Calculated properties

DFT-HSE06 predicts that H on O's site in amorphous MgAl2O4 (mean over sites) (remark: this method missed its lab check; a learned potential made the glass) has a vertical transition level (0 → +1) relative to the valence band maximum of 2.33 eV, a vertical CTL (0 → +1) depth from the CBM of 2.85 eV, a vertical transition level (-1 → 0) relative to the valence band maximum of 2.47 eV and a vertical CTL (-1 → 0) depth from the CBM of 2.67 eV.

r2SCAN+rVV10 gives amorphous Al54B46 oxide (remark: a learned potential made the glass) a dens. of 2.578 g/cm^3, a Young modulus of 93.940 GPa, a mean number of nearest neighbours around a cation of 3.904, a mean bond distance of 1.653 Å and a formation energy per atom of -2.884 eV/atom.

DFT-r2SCAN predicts that Ge–S glass (39 at.% Ge and 61 at.% S) (remark: a learned potential made the glass) has a zero-frequency dielectric constant of 10.164.

DFT-HSE06 gives N<sub>i</sub> in TaO glass (atomic ratio Ta:O = 28.6:71.4) (mean across sites) (remark: this method missed its lab check; a learned potential made the glass) a vertical transition level (-3 → -2) relative to the valence band maximum of 1.01 eV and a vertical CTL (-3 → -2) depth from the CBM of 3.87 eV.

r2SCAN+rVV10 gives indium aluminum oxide glass (Al/(In+Al) = 0.35) (remark: a learned potential made the glass) a dens. of 5.775 g/cm^3, a Young modulus of 119.306 GPa, a mean number of nearest neighbours around a cation of 5.254, a mean bond distance of 2.048 Å and a formation energy per atom of -2.277 eV/atom.

r2SCAN with HSE06's shift predicts that SiAlBO<sub>x</sub> glass (Si:Al:B = 68:21:11) (remark: a learned potential made the glass) has a computed Tauc optical gap of 7.013 eV and a refractive index (633 nm) of 1.492.

r2SCAN+rVV10 predicts that As–Sb–Se glass (42 at.% As, 6 at.% Sb and 52 at.% Se) (remark: a learned potential made the glass) has an isochoric specific heat capacity from harmonic phonons at 500 K of 0.307 J/(g K) and an isochoric specific heat capacity from harmonic phonons at 600 K of 0.308 J/(g K).

r2SCAN+rVV10 gives amorphous Y41Zr38Hf21 oxide (remark: a learned potential made the glass) a ⟨Z*⟩ of Hf of 4.85 e, a ⟨Z*⟩ of O of -2.50 e, a ⟨Z*⟩ of Y of 3.84 e and a ⟨Z*⟩ of Zr of 4.98 e.

r2SCAN+rVV10 predicts that amorphous Ti61Zr39 oxide (remark: a learned potential made the glass) has a Cahill-Watson-Pohl minimum thermal conductivity at T = 300 K of 1.1 W/(m·K), a high-temperature k<sub>min</sub> from the Cahill model of 1.4 W/(m·K), a longitudinal acoustic velocity of 6.27 km s⁻¹ and a shear sound velocity of 3.14 km s⁻¹.

r2SCAN+rVV10 predicts that Si-Al-O-N glass (cation ratio Si:Al = 53:47, N/(N+O) = 0.39) (remark: a learned potential made the glass; this method failed its lab check; its conductivities tend to be low) has an Allen–Feldman (AF) thermal conductivity at T = 300 K of 1.28 W/(m·K) and a thermal diffusivity a (T = 300 K) of 0.584 mm²/s.

r2SCAN+rVV10 predicts that SnZnGaInO<sub>x</sub> glass (Sn:Zn:Ga:In = 45:28:19:8) (remark: a learned potential made the glass) has a mass density ρ<sub>m</sub> of 6.18 g/cm^3.

r2SCAN+rVV10 gives amorphous Si40Al31Hf29 oxynitride with 10% N (remark: a learned potential made the glass) a ⟨Z*⟩ of Al of 2.86 e, a ⟨Z*⟩ of Hf of 4.45 e, a ⟨Z*⟩ of N of -2.37 e, a ⟨Z*⟩ of O of -1.96 e and a ⟨Z*⟩ of Si of 3.35 e.

r2SCAN+rVV10 predicts that Si<sub>0.514</sub>N<sub>0.486</sub>:H glass (30 at.% H, 2.530 g/cc) (remark: a learned potential made the glass) has an electronic dielectric constant of 4.44 and a zero-frequency dielectric constant of 7.85.

r2SCAN+rVV10 predicts that HfMgLaO<sub>x</sub> glass (Hf:Mg:La = 55:40:5) (remark: a learned potential made the glass; this method failed its lab check; its conductivities tend to be low) has an Allen-Feldman thermal conductivity at 600 K of 0.982 W/(m·K).

r2SCAN+rVV10 predicts that In-Sn-Ga-O glass (cation ratio In:Sn:Ga = 41:36:23) (remark: a learned potential made the glass) has a mass density ρ<sub>m</sub> of 6.43 g/cm^3.

DFT-r2SCAN gives Si–O–H glass (52 at.% Si, 10 at.% O and 38 at.% H, 1.826 g/cc) (remark: a learned potential made the glass) a zero-frequency dielectric constant of 7.415.